Calculated properties

## ordered Zr₀.₂₅Ti₀.₇₅Re in Im3̄m
PBEsol results
shear modulus: 87 GPa
Young's modulus: 231 GPa